- MgRhZn (Amm2), +3% biaxial strain in the (100) plane, other dimensions held: HSE density of states within about 0.2 eV of the Fermi energy 0.219 states/eV per atom, strain energy 21.20 meV/atom, mean in-plane stress (negative in compression) 7.037 GPa
- Ta2W2Mo (I4mm), +2% uniaxial strain along [100]: r²SCAN+SOC density of states within about 0.2 eV of the Fermi energy 0.489 states/eV per atom
- Ta3NbAsN3 (Cm, no. 8): GGA-PBEsol density of states within about 0.2 eV of the Fermi energy 0.073 states/eV per atom
- LaPdGeP (P4/nmm): optPBE-vdW density of states within about 0.2 eV of the Fermi energy 0.482 states/eV per atom
- Ti3Pt2Ga (P4/mmm, no. 123): TM density of states within about 0.2 eV of the Fermi energy 0.973 states/eV per atom
- TiNbZn2 (P4/mmm, no. 123), +2% uniaxial strain along [100]: SCAN density of states within about 0.2 eV of the Fermi energy 0.608 states/eV per atom, average vF 4.236 10⁵ m/s
- RuRh2Pt (I-4m2, no. 119): rev-vdW-DF2 density of states within about 0.2 eV of the Fermi energy 1.231 states/eV per atom, average vF 4.364 10⁵ m/s
- TiPtAl5 (P4/mmm, no. 123): HSE density of states within about 0.2 eV of the Fermi energy 0.314 states/eV per atom
- PtGeSi (F-43m): r²SCAN density of states within about 0.2 eV of the Fermi energy 0.369 states/eV per atom, average vF 9.674 10⁵ m/s, direction-averaged Drude plasma frequency 7.539 eV, ⟨ρλ⟩ (orientational average) 8.931 10⁻¹⁶ Ω m²
- TaAgInSn (Pmmm, no. 47): r²SCAN+SOC density of states within about 0.2 eV of the Fermi energy 0.654 states/eV per atom, average vF 4.073 10⁵ m/s
- Ti2W (I4/mmm), +3% biaxial strain in the (001) plane, other dimensions held: vdW-DF2 density of states within about 0.2 eV of the Fermi energy 1.976 states/eV per atom, average vF 2.263 10⁵ m/s, strain energy 26.21 meV/atom, mean in-plane stress (negative in compression) 7.954 GPa
- ZrRuNiZn (F-43m): WC density of states within about 0.2 eV of the Fermi energy 0.322 states/eV per atom, average vF 3.593 10⁵ m/s